Relaxed structures from a DFT study of these cases:
- a Si dangling bond (backed by two N and one O) with As in place of the Si near the interface of Si4O5N2 on Si(001)
- a Si dangling bond (backed by two N and one O) near the interface of Si4O5N2 on Si(001)

They can include metastable forms and reference structures, such as a clean host or a free molecule. Learned potentials proposed many of the starting structures, and made any amorphous part.

A periodic cell (AsH5N22O54Si153, charge -3, net moment 1 μB), relaxed in r2SCAN:
235
Lattice="11.5491 0 0 0 11.5491 0 -0.5436 -0.5228 28.8671" pbc="T T T"
O 10.904 7.247 0.163
O 0.416 11.307 0.268
O 3.309 11.284 0.327
Si 10.322 11.394 0.506
Si 9.297 3.806 0.579
O 5.15 5.976 0.607
Si 2.208 3.534 0.666
Si 4.558 7.48 0.673
Si 4.942 11.19 0.696
Si 5.199 3.25 0.845
Si 9.463 7.41 1.017
Si 2.265 7.551 1.037
Si 1.849 11.319 1.123
Si 9.559 1.753 1.808
O 5.557 8.036 1.831
Si 1.78 5.488 2.032
Si 9.543 9.556 1.952
Si 5.488 1.422 2.143
Si 5.47 5.193 2.061
Si 1.833 1.801 2.225
Si 9.366 5.479 2.236
Si 5.524 9.611 2.332
Si 1.812 9.395 2.39
Si 7.585 1.71 3.251
Si 11.35 1.838 3.403
Si 11.39 5.541 3.431
Si 7.383 5.584 3.429
Si 7.619 9.625 3.396
Si 3.638 5.535 3.511
Si 11.326 9.436 3.515
Si 3.693 1.71 3.623
Si 3.674 9.531 3.762
Si 7.478 3.631 4.747
Si 7.498 7.59 4.722
Si 7.584 -0.077 4.811
Si 11.339 7.482 4.824
Si 11.355 11.432 4.785
Si 3.683 3.666 4.922
Si 11.363 3.685 4.859
Si 3.677 7.484 4.896
Si 3.638 11.434 5.048
Si 1.729 3.68 6.239
Si 5.628 3.678 6.224
Si 9.4 3.695 6.165
Si 1.716 7.527 6.2
Si 9.4 7.525 6.155
Si 5.63 7.551 6.189
Si 5.655 11.427 6.214
Si 9.47 11.435 6.196
Si 1.662 11.428 6.25
Si 9.413 5.623 7.542
Si 1.7 9.474 7.534
Si 5.603 9.487 7.538
Si 9.431 9.478 7.51
Si 1.711 1.779 7.607
Si 5.61 1.769 7.587
Si 9.442 1.791 7.567
Si 1.726 5.623 7.579
Si 5.625 5.627 7.553
Si 3.666 1.764 8.917
Si 7.52 1.772 8.935
Si 7.519 5.643 8.943
Si 11.343 5.638 8.931
Si 3.68 5.651 8.92
Si 3.641 9.509 8.868
Si 7.518 9.507 8.9
Si 11.348 9.5 8.902
Si 11.351 1.786 8.955
Si 3.648 -0.154 10.284
Si -0.189 -0.145 10.315
Si 7.499 -0.146 10.313
Si -0.18 3.706 10.296
Si 3.672 3.692 10.257
Si 7.504 3.695 10.269
Si -0.182 7.603 10.269
Si 3.644 7.616 10.255
Si 7.506 7.604 10.27
Si 1.764 3.679 11.634
Si 5.583 3.708 11.623
Si 9.423 3.668 11.604
Si 1.741 7.598 11.648
Si 5.563 7.685 11.605
Si 9.443 7.658 11.598
Si 1.755 -0.144 11.683
Si 5.548 -0.131 11.663
Si 9.432 -0.129 11.666
Si 5.5 5.719 12.84
Si 9.442 5.667 12.79
Si 1.752 5.624 12.944
Si 5.547 1.79 13.019
Si 9.425 1.78 13.038
Si 1.755 1.781 13.058
Si 1.795 9.497 13.078
Si 9.435 9.532 13.066
Si 5.603 9.553 13.107
Si 7.487 5.814 14.013
Si -0.249 5.529 14.174
Si 3.671 5.686 14.332
Si -0.192 1.735 14.406
Si 7.472 1.758 14.377
Si -0.165 9.491 14.398
Si 3.672 1.854 14.46
Si 3.705 9.501 14.532
Si 7.549 9.658 14.511
Si 7.298 3.906 15.257
Si -0.148 7.429 15.5
Si 7.499 7.574 15.572
Si 11.239 3.695 15.689
Si -0.151 -0.174 15.831
Si 3.765 -0.063 15.829
Si 3.581 3.833 15.809
Si 3.716 7.511 15.867
Si 7.643 0.009 16.045
Si 9.069 3.91 16.678
Si 9.465 7.122 16.737
Si 5.624 4.47 16.811
Si 5.762 6.821 16.945
Si 1.656 6.944 16.904
H 1.757 1.732 17.032
Si 1.565 4.447 16.969
Si 1.793 0.237 17.055
Si 5.624 0.001 17.32
N 9.29 5.464 17.39
Si 9.708 0.029 17.483
O 8.361 2.752 17.674
O 1.38 7.912 18.221
O 5.362 10.157 18.224
O 6.16 3.988 18.317
N 5.736 1.353 18.416
O 1.379 3.774 18.431
N 9.744 7.683 18.375
Si 6.968 2.594 18.535
O 6.285 7.015 18.502
O 9.478 10.293 18.461
O 10.28 1.158 18.567
Si 9.696 6.059 18.918
Si 1.904 0.037 19.405
Si 9.393 8.98 19.394
O 11.126 5.561 19.455
O 3.434 8.738 19.578
Si 4.444 10.02 19.575
N 3.603 -0.03 19.726
Si 1.823 8.444 19.679
Si 4.502 1.509 19.764
N 3.543 2.821 19.783
Si 1.947 3.132 19.829
Si 7.143 7.093 19.873
N 1.094 1.526 19.998
O 7.57 2.333 20.014
N 7.816 8.69 20.009
Si 10.932 1.368 20.06
N 8.493 5.961 20.112
N 1.206 10.056 20.058
O 1.367 7.18 20.678
O 10.383 9.066 20.733
O 7.624 -0.293 20.822
Si 0.485 5.75 20.785
O 5.452 9.745 20.825
O 10.628 0.045 20.946
O 10.229 2.563 20.917
O 1.395 4.383 20.887
H 6.159 6.875 20.935
Si 7.146 1.239 21.135
Si 7.059 9.765 21.075
N 5.468 1.335 21.235
Si -0.091 10.23 21.168
Si 9.042 5.672 21.707
N 10.778 5.888 22.02
O 8.657 4.186 22.215
Si 9.303 2.709 22.254
O 8.061 1.676 22.4
As 4.653 0.352 22.545
O 8.116 6.698 22.563
O 7.346 9.268 22.61
O 0.521 10.338 22.685
Si 7.242 7.815 23.321
O 5.649 7.441 23.38
O 10.178 2.473 23.588
O 4.162 1.699 23.704
H 1.365 4.831 23.691
Si 10.971 6.149 23.711
O 10.785 7.732 24.077
Si 0.968 10.857 24.177
H 7.064 4.378 24.302
N 0.868 5.451 24.318
O 2.461 -0.111 24.422
O 3.23 8.074 24.363
O 9.663 5.518 24.462
O 0.005 0.518 24.631
Si 4.714 7.492 24.704
Si 10.46 1.655 24.945
N 7.839 7.728 24.929
Si 3.567 0.942 25.013
N 7.115 4.923 25.152
N 0.862 9.454 25.152
Si 8.39 6.058 25.312
O 4.612 5.992 25.357
Si 10.889 8.727 25.357
O 9.777 9.894 25.441
O 9.171 0.902 25.585
Si 2.196 8.491 25.57
O 4.788 0.095 25.655
N 5.38 8.574 25.859
O 10.979 2.743 26.009
Si 1.353 5.534 25.974
O 2.991 1.962 26.125
Si 7.06 8.793 26.058
N 7.263 10.516 26.066
Si 5.74 5.104 26.157
O 1.81 7.064 26.239
Si 8.889 10.999 26.252
O 2.496 4.475 26.413
O 10.862 7.883 26.729
O 2.969 9.365 26.677
Si 5.928 -0.162 26.772
N 5.106 3.633 26.79
N 8.866 6.11 26.94
Si 3.405 3.272 27.023
N 0.002 5.229 27.001
Si 4.453 9.046 27.217
O 6.481 1.245 27.353
Si -0.391 3.591 27.364
O 6.295 5.993 27.409
Si 10.45 6.473 27.43
O 7.467 8.333 27.566
O 9.242 11.011 27.835
Si 6.079 2.721 27.948
Si 7.628 6.744 27.958
N 5.147 10.424 27.991
O 0.75 2.82 28.191
O 4.331 7.795 28.208
O 7.454 3.413 28.443
O 9.908 3.583 28.352
H 1.207 7.285 28.548
N 3.202 2.962 28.732

A periodic cell (AsH5N22O54Si153, charge -2, net moment 2 μB), relaxed in r2SCAN:
235
Lattice="11.5491 0 0 0 11.5491 0 -0.5436 -0.5228 28.8671" pbc="T T T"
O 10.904 7.25 0.164
O 0.404 11.316 0.291
O 3.307 11.29 0.34
Si 10.309 11.398 0.504
Si 9.297 3.813 0.579
O 5.147 5.98 0.611
Si 2.203 3.535 0.66
Si 4.557 7.485 0.677
Si 4.942 11.191 0.693
Si 5.197 3.254 0.84
Si 9.461 7.412 1.01
Si 2.261 7.556 1.034
Si 1.845 11.323 1.13
Si 9.557 1.762 1.813
O 5.546 8.033 1.851
Si 1.779 5.494 2.03
Si 9.54 9.555 1.952
Si 5.485 1.427 2.146
Si 5.466 5.198 2.062
Si 1.832 1.806 2.23
Si 9.365 5.486 2.238
Si 5.517 9.613 2.335
Si 1.808 9.397 2.391
Si 7.582 1.71 3.26
Si 11.348 1.844 3.409
Si 11.39 5.542 3.432
Si 7.382 5.587 3.43
Si 7.614 9.629 3.397
Si 3.635 5.537 3.513
Si 11.322 9.439 3.514
Si 3.691 1.711 3.629
Si 3.668 9.536 3.766
Si 7.483 3.634 4.746
Si 7.494 7.593 4.718
Si 7.579 -0.077 4.816
Si 11.339 7.485 4.819
Si 11.352 11.436 4.783
Si 3.684 3.669 4.923
Si 11.365 3.689 4.862
Si 3.677 7.486 4.893
Si 3.632 11.437 5.052
Si 9.398 7.527 6.149
Si 9.468 -0.111 6.196
Si 1.731 3.68 6.241
Si 5.63 3.675 6.222
Si 9.402 3.696 6.168
Si 1.716 7.527 6.197
Si 5.629 7.551 6.187
Si 5.65 11.428 6.215
Si 1.656 11.432 6.252
Si 9.411 5.626 7.544
Si 1.697 9.476 7.532
Si 5.602 9.486 7.539
Si 9.432 9.479 7.511
Si 1.71 1.78 7.611
Si 5.611 1.768 7.589
Si 9.443 1.792 7.571
Si 1.728 5.625 7.581
Si 5.631 5.627 7.554
Si 3.667 1.763 8.917
Si 7.521 1.771 8.938
Si 3.683 5.648 8.917
Si 7.52 5.642 8.946
Si 11.344 5.639 8.93
Si 3.639 9.51 8.864
Si 7.517 9.505 8.899
Si 11.349 9.498 8.902
Si 11.352 1.787 8.958
Si 3.646 7.617 10.249
Si 3.65 -0.155 10.28
Si -0.185 -0.148 10.313
Si 7.502 -0.146 10.312
Si -0.181 3.707 10.295
Si 3.674 3.691 10.256
Si 7.506 3.695 10.27
Si -0.181 7.603 10.268
Si 7.507 7.604 10.269
Si 1.765 3.679 11.633
Si 5.584 3.706 11.624
Si 9.424 3.667 11.606
Si 1.743 7.595 11.649
Si 5.563 7.684 11.605
Si 9.444 7.655 11.599
Si 1.759 -0.147 11.682
Si 5.55 -0.134 11.662
Si 9.435 -0.132 11.665
Si 5.5 5.718 12.841
Si 9.443 5.665 12.791
Si 1.754 5.621 12.945
Si 5.55 1.787 13.019
Si 9.428 1.778 13.037
Si 1.756 1.779 13.055
Si 1.798 9.495 13.081
Si 9.439 9.529 13.065
Si 5.606 9.551 13.107
Si 7.488 5.813 14.011
Si -0.248 5.526 14.172
Si 3.673 5.681 14.332
Si -0.189 1.731 14.404
Si 7.475 1.754 14.375
Si -0.163 9.487 14.397
Si 3.673 1.849 14.458
Si 3.709 9.498 14.531
Si 7.553 9.656 14.506
Si 7.302 3.903 15.253
Si -0.145 7.425 15.499
Si 7.504 7.573 15.57
Si 11.24 3.691 15.686
Si -0.145 -0.177 15.831
Si 3.766 -0.066 15.828
Si 3.583 3.829 15.81
Si 3.72 7.507 15.866
Si 7.644 0.008 16.045
Si 9.071 3.907 16.678
Si 9.468 7.117 16.74
Si 5.627 4.466 16.809
Si 5.766 6.82 16.945
Si 1.659 6.942 16.906
H 1.763 1.728 17.019
Si 1.565 4.44 16.971
Si 1.796 0.233 17.056
Si 5.625 -0.002 17.322
N 9.294 5.46 17.388
Si 9.712 0.026 17.485
O 8.361 2.744 17.664
O 1.383 7.91 18.219
O 5.361 10.153 18.217
O 6.165 3.986 18.311
N 5.738 1.352 18.41
O 1.373 3.766 18.428
N 9.745 7.68 18.373
Si 6.97 2.59 18.533
O 6.288 7.012 18.498
O 9.477 10.287 18.453
O 10.285 1.157 18.561
Si 9.697 6.056 18.92
Si 1.906 0.034 19.41
Si 9.393 8.978 19.394
O 11.129 5.559 19.453
O 3.435 8.735 19.572
Si 4.446 10.017 19.573
N 3.606 -0.032 19.721
Si 1.825 8.441 19.68
Si 4.502 1.508 19.762
N 3.544 2.82 19.77
Si 1.948 3.13 19.828
Si 7.144 7.091 19.874
N 1.096 1.523 19.996
O 7.574 2.33 20.009
N 7.816 8.688 20.006
Si 10.933 1.367 20.059
N 8.493 5.959 20.11
N 1.208 10.054 20.057
O 1.369 7.178 20.675
O 10.385 9.063 20.729
O 7.624 -0.295 20.817
Si 0.486 5.748 20.785
O 5.453 9.744 20.821
O 10.626 0.042 20.94
O 10.23 2.562 20.913
O 1.397 4.38 20.883
H 6.156 6.873 20.932
Si 7.148 1.238 21.134
Si 7.06 9.765 21.074
N 5.469 1.336 21.232
Si -0.091 10.228 21.168
Si 9.043 5.671 21.707
N 10.779 5.888 22.019
O 8.658 4.185 22.213
Si 9.304 2.708 22.252
O 8.063 1.674 22.398
As 4.653 0.354 22.544
O 8.116 6.697 22.563
O 7.347 9.268 22.608
O 0.519 10.339 22.685
Si 7.242 7.815 23.32
O 5.648 7.443 23.381
O 10.18 2.474 23.586
O 4.163 1.701 23.703
H 1.365 4.829 23.694
Si 10.971 6.149 23.71
O 10.785 7.732 24.079
Si 0.967 10.859 24.177
H 7.062 4.378 24.303
N 0.868 5.451 24.319
O 2.461 -0.11 24.422
O 3.229 8.078 24.366
O 9.664 5.517 24.462
O 0.004 0.519 24.635
Si 4.712 7.494 24.703
Si 10.458 1.656 24.943
N 7.839 7.728 24.93
Si 3.566 0.943 25.011
N 7.115 4.923 25.153
N 0.862 9.457 25.155
Si 8.39 6.058 25.309
O 4.609 5.994 25.359
Si 10.889 8.728 25.357
O 9.775 9.894 25.445
O 9.168 0.905 25.584
Si 2.194 8.493 25.572
O 4.786 0.097 25.657
N 5.38 8.574 25.861
O 10.971 2.744 26.011
Si 1.353 5.537 25.973
O 2.991 1.962 26.127
Si 7.06 8.794 26.057
N 7.262 10.518 26.068
Si 5.738 5.107 26.155
O 1.809 7.065 26.243
Si 8.888 11.002 26.248
O 2.493 4.477 26.418
O 10.861 7.886 26.732
O 2.967 9.363 26.686
Si 5.928 -0.159 26.77
N 5.104 3.635 26.793
N 8.865 6.11 26.941
Si 3.404 3.273 27.02
N 0.003 5.231 27.004
Si 4.454 9.049 27.217
O 6.479 1.246 27.359
Si -0.395 3.594 27.361
O 6.291 5.992 27.413
Si 10.449 6.475 27.428
O 7.466 8.334 27.568
O 9.238 11.018 27.836
Si 6.079 2.724 27.944
Si 7.625 6.745 27.952
N 5.146 10.429 27.993
O 0.74 2.816 28.194
O 4.342 7.806 28.223
O 9.91 3.591 28.36
O 7.45 3.416 28.454
H 1.203 7.287 28.545
N 3.199 2.964 28.734

A periodic cell (AsH5N22O54Si153), relaxed in HSE06:
235
Lattice="11.5491 0 0 0 11.5491 0 -0.5436 -0.5228 28.8671" pbc="T T T"
O 10.921 7.278 0.157
O 0.397 11.344 0.331
O 3.305 11.31 0.35
Si 10.306 11.41 0.525
Si 9.307 3.824 0.572
O 5.155 6.02 0.619
Si 2.196 3.561 0.667
Si 4.573 7.526 0.685
Si 4.944 11.233 0.65
Si 5.184 3.285 0.839
Si 9.482 7.436 1
Si 2.275 7.576 1.045
Si 1.849 11.344 1.142
Si 9.569 1.782 1.83
O 5.553 8.064 1.868
Si 1.797 5.516 2.048
Si 9.558 9.566 1.971
Si 5.482 1.453 2.142
Si 5.471 5.23 2.059
Si 1.844 1.825 2.243
Si 9.386 5.505 2.228
Si 5.532 9.652 2.313
Si 1.818 9.416 2.398
Si 7.584 1.716 3.269
Si 11.359 1.856 3.423
Si 7.398 5.596 3.424
Si 11.403 5.552 3.44
Si 7.621 9.644 3.399
Si 3.65 5.556 3.525
Si 11.338 9.449 3.528
Si 3.7 1.721 3.642
Si 3.686 9.56 3.759
Si 7.499 3.643 4.74
Si 7.501 7.603 4.71
Si 7.585 -0.07 4.822
Si 11.354 7.492 4.822
Si 11.363 11.445 4.79
Si 3.701 3.681 4.927
Si 11.379 3.699 4.87
Si 3.696 7.508 4.888
Si 3.64 11.446 5.063
Si 9.406 7.529 6.143
Si 9.477 -0.106 6.196
Si 1.747 3.681 6.244
Si 5.647 3.67 6.222
Si 9.414 3.697 6.169
Si 1.733 7.53 6.195
Si 5.643 7.553 6.189
Si 5.66 11.425 6.223
Si 1.664 11.434 6.26
Si 9.418 5.627 7.543
Si 1.706 9.474 7.537
Si 9.444 9.479 7.51
Si 1.722 1.78 7.617
Si 5.627 1.765 7.596
Si 9.454 1.792 7.574
Si 1.744 5.626 7.583
Si 5.649 5.625 7.555
Si 5.617 9.482 7.551
Si 3.679 1.755 8.92
Si 7.536 1.761 8.943
Si 3.698 5.636 8.916
Si 7.533 5.633 8.95
Si 11.352 5.633 8.926
Si 3.648 9.499 8.867
Si 7.537 9.494 8.906
Si 11.355 9.489 8.902
Si 11.363 1.782 8.96
Si 3.658 7.602 10.248
Si -0.177 -0.158 10.31
Si 3.658 -0.165 10.28
Si 7.522 -0.157 10.316
Si -0.176 3.7 10.293
Si 3.683 3.68 10.257
Si 7.521 3.685 10.272
Si -0.176 7.591 10.267
Si 7.53 7.589 10.274
Si 1.77 3.667 11.63
Si 5.597 3.689 11.622
Si 9.434 3.651 11.612
Si 1.745 7.569 11.647
Si 9.46 7.618 11.619
Si 5.581 7.669 11.6
Si 1.762 -0.164 11.682
Si 5.564 -0.155 11.656
Si 9.453 -0.148 11.676
Si 9.475 5.626 12.826
Si 5.534 5.702 12.832
Si 5.561 1.765 13.008
Si 9.439 1.768 13.046
Si 1.755 5.599 12.953
Si 1.744 1.764 13.051
Si 1.799 9.47 13.072
Si 5.614 9.53 13.102
Si 9.446 9.503 13.067
Si 7.51 5.784 14.025
Si -0.22 5.461 14.229
Si 3.696 5.681 14.294
Si -0.189 1.722 14.427
Si 7.478 1.733 14.373
Si 3.672 1.823 14.426
Si -0.157 9.437 14.391
Si 3.71 9.465 14.514
Si 7.554 9.632 14.504
Si 7.322 3.871 15.271
Si -0.134 7.381 15.517
Si 7.524 7.551 15.573
Si 3.607 3.82 15.732
Si -0.189 -0.217 15.802
Si 3.732 -0.094 15.799
Si -0.279 3.637 15.801
Si 3.738 7.478 15.855
Si 7.618 -0.009 16.043
Si 9.06 3.878 16.733
Si 5.619 4.457 16.785
Si 9.477 7.091 16.764
Si 5.782 6.807 16.941
Si 1.685 6.895 16.901
Si 1.748 0.204 17.007
H 1.735 1.703 17
Si 1.68 4.396 17.017
Si 5.574 -0.03 17.293
N 9.282 5.441 17.407
Si 9.674 -0.028 17.472
O 8.301 2.77 17.756
O 1.394 7.85 18.212
O 5.343 10.143 18.213
O 6.043 3.961 18.326
N 5.643 1.366 18.382
N 9.745 7.649 18.399
O 9.457 10.243 18.446
O 10.229 1.118 18.538
O 1.905 3.738 18.504
O 6.292 6.991 18.495
Si 6.899 2.606 18.581
Si 9.685 6.027 18.941
Si 1.834 -0.03 19.343
Si 9.375 8.952 19.413
O 11.116 5.474 19.454
N 3.547 -0.072 19.631
O 3.414 8.694 19.567
Si 4.419 9.97 19.559
Si 4.53 1.379 19.737
Si 1.809 8.389 19.671
N 1.028 1.501 19.942
Si 7.133 7.08 19.882
Si 10.854 1.323 20.04
Si 1.899 3.063 19.978
N 7.792 8.685 20.019
N 1.183 10.007 20.029
O 7.391 2.304 20.082
N 8.479 5.945 20.125
N 3.472 2.562 20.46
O 1.351 7.122 20.663
O 10.376 9.036 20.74
O 7.548 -0.291 20.85
Si 0.438 5.723 20.803
O 5.403 9.728 20.817
O 10.61 -0.006 20.915
O 10.127 2.486 20.908
O 1.313 4.314 20.939
H 6.132 6.854 20.927
Si 7.006 9.753 21.083
Si 7.021 1.201 21.232
Si -0.095 10.196 21.168
N 5.336 1.181 21.284
Si 9.015 5.662 21.73
N 10.751 5.892 22.025
As 3.679 1.331 22.078
O 8.639 4.17 22.218
Si 9.233 2.676 22.27
O 7.951 1.691 22.456
O 8.09 6.7 22.56
O 7.296 9.265 22.612
O 0.559 10.366 22.656
Si 7.219 7.813 23.326
O 5.635 7.423 23.382
O 10.141 2.428 23.574
O 4.053 2.012 23.701
H 1.3 4.787 23.704
Si 10.959 6.17 23.717
O 10.802 7.752 24.081
Si 1.014 10.887 24.151
O 2.517 -0.04 24.338
H 7.069 4.381 24.341
N 0.851 5.458 24.31
O 9.642 5.545 24.449
O 3.236 8.08 24.353
O 0.048 0.542 24.608
Si 4.714 7.501 24.708
Si 10.483 1.653 24.945
N 7.826 7.747 24.926
Si 3.604 1.027 24.952
N 0.893 9.483 25.122
N 7.115 4.948 25.175
Si 8.384 6.088 25.315
O 4.613 6.018 25.389
Si 10.919 8.753 25.355
O 4.893 0.206 25.476
O 9.796 9.903 25.467
O 9.217 0.903 25.621
Si 2.203 8.49 25.554
N 5.378 8.606 25.848
O 11.012 2.76 25.984
Si 1.348 5.537 25.961
Si 7.058 8.821 26.052
N 7.276 10.542 26.056
O 3.046 1.938 26.164
Si 5.745 5.135 26.179
O 1.814 7.063 26.218
Si 8.905 11.004 26.271
O 2.476 4.456 26.387
Si 5.93 -0.107 26.695
O 10.906 7.903 26.724
O 2.961 9.361 26.671
N 5.102 3.668 26.81
N 8.88 6.159 26.936
Si 3.406 3.287 27.025
N 0.002 5.241 27
Si 4.452 9.083 27.199
O 6.467 1.283 27.327
Si -0.398 3.603 27.348
O 6.31 6.016 27.432
Si 10.468 6.503 27.422
O 7.459 8.366 27.563
Si 6.07 2.742 27.947
Si 7.64 6.784 27.949
N 5.104 10.51 27.919
O 9.229 11.008 27.862
O 0.713 2.839 28.224
O 9.876 3.579 28.307
O 4.366 7.878 28.252
O 7.426 3.415 28.508
H 1.22 7.283 28.551
N 3.185 2.999 28.74

A periodic cell (AsH5N22O54Si153, charge -1, net moment 1 μB), relaxed in HSE06:
235
Lattice="11.5491 0 0 0 11.5491 0 -0.5436 -0.5228 28.8671" pbc="T T T"
O 10.909 7.239 0.161
O 0.39 11.327 0.343
O 3.302 11.29 0.375
Si 10.297 11.397 0.527
Si 9.3 3.807 0.581
O 5.147 5.99 0.638
Si 2.198 3.543 0.666
Si 4.56 7.493 0.707
Si 4.937 11.189 0.696
Si 5.18 3.264 0.843
Si 9.469 7.408 0.997
Si 2.261 7.558 1.057
Si 1.841 11.328 1.156
Si 9.561 1.768 1.837
O 5.534 8.031 1.896
Si 9.544 9.546 1.964
Si 5.461 5.204 2.078
Si 1.786 5.497 2.052
Si 5.478 1.435 2.152
Si 1.838 1.814 2.248
Si 9.372 5.488 2.237
Si 1.806 9.399 2.41
Si 5.511 9.617 2.352
Si 7.578 1.708 3.276
Si 11.352 1.851 3.427
Si 11.392 5.541 3.444
Si 7.389 5.585 3.436
Si 7.614 9.629 3.406
Si 3.636 5.543 3.533
Si 11.32 9.44 3.529
Si 3.694 1.713 3.646
Si 3.665 9.543 3.784
Si 7.494 7.594 4.718
Si 7.578 -0.078 4.824
Si 7.492 3.634 4.75
Si 11.343 7.485 4.823
Si 11.352 11.44 4.789
Si 3.691 3.672 4.935
Si 11.37 3.693 4.877
Si 3.682 7.491 4.901
Si 3.628 11.443 5.068
Si 9.399 7.527 6.149
Si 9.469 -0.106 6.199
Si 1.737 3.68 6.249
Si 5.638 3.67 6.226
Si 9.407 3.696 6.176
Si 1.718 7.527 6.201
Si 5.633 7.551 6.192
Si 5.651 11.428 6.22
Si 1.652 -0.112 6.26
Si 9.412 5.629 7.55
Si 1.698 9.478 7.534
Si 5.606 9.486 7.543
Si 9.436 9.48 7.513
Si 1.711 1.781 7.619
Si 5.618 1.766 7.595
Si 9.446 1.792 7.578
Si 1.734 5.627 7.588
Si 5.642 5.628 7.558
Si 3.671 1.762 8.918
Si 7.525 1.77 8.943
Si 3.691 5.646 8.917
Si 11.346 5.641 8.931
Si 3.641 9.512 8.859
Si 7.521 9.505 8.899
Si 11.351 9.499 8.902
Si 11.355 1.789 8.964
Si 7.525 5.643 8.953
Si 3.652 7.62 10.241
Si 3.655 -0.156 10.277
Si -0.179 -0.149 10.312
Si 7.509 -0.147 10.312
Si -0.18 3.709 10.294
Si 3.679 3.69 10.253
Si 7.512 3.694 10.271
Si -0.176 7.604 10.266
Si 7.512 7.607 10.268
Si 1.769 3.682 11.629
Si 5.589 3.703 11.621
Si 9.428 3.668 11.606
Si 1.748 7.594 11.645
Si 5.566 7.687 11.601
Si 9.448 7.656 11.598
Si 1.764 -0.148 11.681
Si 5.555 -0.136 11.659
Si 9.441 -0.133 11.664
Si 5.504 5.717 12.829
Si 9.448 5.666 12.786
Si 1.759 5.622 12.941
Si 1.758 1.781 13.048
Si 5.556 1.786 13.014
Si 9.433 1.779 13.031
Si 1.803 9.493 13.079
Si 5.611 9.549 13.103
Si 9.444 9.529 13.063
Si 7.491 5.814 13.996
Si -0.243 5.527 14.164
Si 3.681 5.678 14.318
Si -0.186 1.734 14.395
Si 3.675 1.848 14.446
Si 7.481 1.752 14.367
Si -0.16 9.488 14.393
Si 3.715 9.495 14.523
Si 7.557 9.657 14.501
Si 7.306 3.905 15.238
Si -0.141 7.424 15.494
Si 7.511 7.568 15.555
Si 11.239 3.695 15.676
Si -0.143 -0.171 15.82
Si 3.765 -0.066 15.815
Si 3.586 3.83 15.792
Si 3.733 7.5 15.85
Si 7.643 0.013 16.039
Si 9.068 3.909 16.673
Si 9.469 7.107 16.735
Si 5.628 4.465 16.79
Si 5.777 6.819 16.937
Si 1.672 6.939 16.888
Si 1.798 0.251 17.039
H 1.77 1.746 16.967
Si 1.571 4.441 16.954
Si 5.617 0.003 17.314
N 9.298 5.458 17.385
Si 9.711 0.025 17.478
O 8.349 2.74 17.641
O 1.411 7.899 18.202
O 5.354 10.159 18.2
O 6.159 3.981 18.285
N 5.729 1.357 18.392
O 1.377 3.779 18.409
N 9.732 7.681 18.359
O 9.472 10.279 18.424
Si 6.963 2.588 18.518
O 6.304 7.015 18.482
O 10.278 1.148 18.555
Si 9.693 6.062 18.919
Si 1.905 0.043 19.394
Si 9.392 8.982 19.382
O 11.122 5.571 19.451
O 3.441 8.742 19.56
Si 4.444 10.026 19.56
N 3.603 -0.025 19.695
Si 4.495 1.516 19.745
N 3.534 2.822 19.75
Si 1.835 8.442 19.664
Si 1.942 3.137 19.811
Si 7.148 7.104 19.867
N 1.09 1.53 19.972
O 7.562 2.326 19.991
N 7.817 8.702 20.001
N 1.216 10.056 20.032
Si 10.931 1.36 20.053
N 8.493 5.973 20.11
O 1.371 7.184 20.658
O 10.398 9.067 20.701
O 7.612 -0.285 20.83
Si 0.486 5.758 20.777
O 5.45 9.758 20.806
O 10.643 0.032 20.928
O 10.222 2.539 20.919
O 1.391 4.388 20.864
H 6.151 6.89 20.918
Si 7.13 1.248 21.126
Si 7.053 9.772 21.071
N 5.452 1.345 21.217
Si -0.075 10.223 21.152
Si 9.045 5.68 21.707
N 10.781 5.906 22.016
O 8.677 4.189 22.202
Si 9.295 2.704 22.253
O 8.036 1.696 22.389
As 4.599 0.375 22.51
O 8.105 6.694 22.562
O 7.329 9.261 22.601
O 0.538 10.328 22.668
Si 7.23 7.812 23.316
O 5.64 7.44 23.388
O 10.154 2.456 23.595
O 4.164 1.698 23.705
H 1.361 4.84 23.686
Si 10.967 6.156 23.708
O 10.782 7.733 24.092
Si 0.972 10.85 24.163
H 7.059 4.378 24.314
N 0.857 5.447 24.318
O 2.458 -0.104 24.421
O 3.231 8.069 24.38
O 9.656 5.526 24.452
O -0.007 0.499 24.612
Si 4.713 7.489 24.713
Si 10.458 1.636 24.943
N 7.826 7.729 24.927
Si 3.571 0.94 25.008
N 7.117 4.923 25.162
N 0.868 9.451 25.15
Si 8.386 6.066 25.301
O 4.618 5.993 25.374
Si 10.897 8.724 25.369
O 9.776 9.878 25.488
O 9.18 0.888 25.609
Si 2.193 8.479 25.578
O 4.786 0.086 25.652
N 5.376 8.57 25.876
O 10.989 2.715 26.014
Si 1.346 5.525 25.967
O 3.012 1.954 26.138
Si 7.056 8.793 26.061
N 7.26 10.515 26.088
Si 5.746 5.108 26.164
O 1.806 7.05 26.244
Si 8.889 10.992 26.274
O 2.484 4.464 26.413
O 10.883 7.875 26.74
O 2.959 9.335 26.706
Si 5.918 -0.163 26.772
N 5.104 3.641 26.808
N 8.87 6.118 26.932
Si 3.404 3.274 27.019
N -0.003 5.214 27.001
Si 4.45 9.043 27.229
O 6.453 1.243 27.373
Si -0.403 3.579 27.356
O 6.301 5.981 27.429
Si 10.455 6.468 27.422
O 7.465 8.33 27.57
Si 7.633 6.745 27.942
O 9.228 11.015 27.866
Si 6.067 2.721 27.952
N 5.133 10.431 28.001
O 0.714 2.818 28.228
O 9.887 3.573 28.339
O 4.354 7.825 28.266
O 7.429 3.392 28.501
H 1.208 7.27 28.565
N 3.187 2.977 28.74
